r²SCAN run on wurtzite GaN [P6_3mc, No. 186], Ca_Ga–Be_i pair, charge +1, atom: Be with 3 N at 1.59 to 1.67 Å and 5 Ga at 2.21 to 2.53 Å, part of the defect finished: ground-state Bader charge of Be = 1.67 e